Calculated properties

UCdBa₂O₆ [C2/m]; r2SCAN meta-GGA; energy above hull: 0.0 meV/atom; cohesive energy: 5.74 eV/atom; density: 7.44 g/cm³; formation energy with spin-orbit coupling: -2.999 eV/atom
La3RhPd2InSn2 [Amm2]; r2SCAN meta-GGA; absorption of a small sphere in water (400 to 700 nm): 15 μm²/μm³; absorption of a small sphere in water (700 to 1350 nm): 5.1 μm²/μm³
CsScF4 [Cmcm]; HSE06 hybrid DFT; calculated least direct gap: 8.55 eV; calculated band gap with spin-orbit coupling: 8.40 eV
rhombohedral cesium germanium tribromide; r²SCAN+rVV10 shifted to the HSE06 gap; refractive index at long wavelengths: 2.27; electronic permittivity: 5.13; refractive index at 589 nm: 2.57; birefringence at long wavelengths: 0.021; birefringence at 589 nm: 0.054; onset of direct absorption at 1 per μm: 1.64 eV
In₄Au₂Ba₃ [C2/m]; r2SCAN meta-GGA; permittivity at 633 nm (ε1): -2.9; permittivity at 633 nm (ε2): 21
SnAuPd₄ [C2/m]; r2SCAN meta-GGA; formation energy: -0.34 eV per atom
RhNiLaSbP [P4/nmm]; r2SCAN meta-GGA; mean Bader basin volume (La): 21.0 Å³; mean Bader basin volume (Ni): 15.2 Å³; mean Bader basin volume (Rh): 17.5 Å³; mean Bader basin volume (Sb): 24.4 Å³; mean Bader basin volume (P): 16.0 Å³
SnMgGe₂O₆ [C2/c]; r2SCAN meta-GGA; energy above hull: 109 meV/atom; cohesive energy: 4.88 eV/atom; density: 4.46 g/cm³; formation energy with spin-orbit coupling: -1.897 eV/atom
Cs2Tl2ZnF6 [C2/m]; r²SCAN with spin–orbit coupling; valence spin splitting: 0.00 meV; valence spin splitting coefficient α: 0.00 eV Å; conduction spin splitting: 0.00 meV; conduction spin splitting coefficient α: 0.00 eV Å
hafnium disilicide (HfSi₂) [Fddd]; r2SCAN meta-GGA; mean interband ε2 from 800 to 2500 nm: 21
V₄GeC₂ [Cmcm]; r2SCAN meta-GGA; mean Bader charge (V): 1.19 e; mean Bader charge (Ge): -1.20 e; mean Bader charge (C): -1.79 e
C₂H₈CdCl₃N [P2₁/c]; r²SCAN+rVV10; electrons per atom (filled shells, C 2p): 3.1; band centre from the valence band top (filled shells, C 2p): -4.26 eV; electrons per atom (filled shells, Cl 3p): 5.7; band centre from the valence band top (filled shells, Cl 3p): -1.04 eV
Rh₂NiYB [P4/mmm]; r2SCAN meta-GGA; electrons per atom (filled shells, Y 4d): 2.0; band centre from the Fermi level (filled shells, Y 4d): -3.14 eV; electrons per atom (filled shells, Ni 3d): 8.9; band centre from the Fermi level (filled shells, Ni 3d): -2.09 eV; electrons per atom (filled shells, Rh 4d): 8.3; band centre from the Fermi level (filled shells, Rh 4d): -3.05 eV
CsBiCuCl6 [C2]; r²SCAN+rVV10; nearest neighbours (Cu–Cl): 2.28 Å; nearest neighbours (Bi–Cl): 2.63 Å; nearest neighbours (Cs–Cl): 3.39 Å
Co2NiGe [P4/mmm]; r2SCAN meta-GGA; colour CIELAB (L*): 83; colour CIELAB (a*): 3; colour CIELAB (b*): 1; colour CIELAB (C*): 3
ZrNbZn4 [F-43m]; r2SCAN meta-GGA; mean Bader charge (Zr): 1.30 e; mean Bader charge (Nb): 0.49 e; mean Bader charge (Zn): -0.45 e